Simulation summary

substitutional Gd_Hf defect at the (110) 180° domain wall of Pca2_1 Hf₀.₅Zr₀.₅O₂, tetragonal pattern inverted, polar layers in register, layer-ordered cations alternating along c, defect in charge state -1 at (0, 0, 0) (non-polar parent cell), wall coverage 1 per 74 Å², O-crossing path for wall motion through the cation plane
functional: r²SCAN on r²SCAN+rVV10 geometries
remark: not checked against measurements; depends on the cell's width; uncorrected for its images' field, which can attract the wall
highest overall energy barrier for domain-wall motion past the defect in the easier direction: 0.345 eV
overall activation energy for the domain wall to cross the defect, harder direction: 0.396 eV

bare Cu(111) surface, band of the antisymmetric Cu-O stretch of O bonded to three Cu (2 modes per cell) at the reacting site after the step RuO4 → RuO3* + O*, cell area 0.9 nm²
functional: rev-vdW-DF2
remark: such values missed their lab check in r2SCAN+rVV10; the product may have lower forms
intensity-weighted band center in the harmonic approximation: 414 cm^-1